## YRhBC in P4/nmm
PET-OMat-S (machine-learned potential) results
remark: without LO-TO splitting
maximum zone-center phonon frequency (no LO-TO splitting): 1082 1/cm